## a-Al2O3 with an OH site density of 7.2 sites/nm², N,N-dimethylaniline adsorbed, simulation cell cross-section 1.11 nm²
optB88-vdW//r²SCAN+rVV10 results
remark: not checked against measurements; one patch of a glass that a learned potential made; the slab has a lower form
molecular ΔE_ads (negative for binding): -1.54 eV